{"formula": "chalcopyrite cadmium silicon diarsenide", "case": "gallium replacing cadmium, 25% Ga-doped", "experiment": "undoped CdSiAs2 (chalcopyrite, I-42d): band gap 1.55 eV (298 K, direct)", "xc": "r2SCAN+D3(BJ)-ATM", "computed widest gap in the density of states around EF [eV]": 0.286, "computed electronic gap between occupied and empty levels [eV]": 0.000}
{"formula": "CdZn5O6", "sg": "Cm", "case": "neutral oxygen-site vacancy (site 6 of 6), 24 atoms/cell", "xc": "r²SCAN", "computed widest gap in the density of states around EF [eV]": 1.088, "computed electronic gap between occupied and empty levels [eV]": 1.088}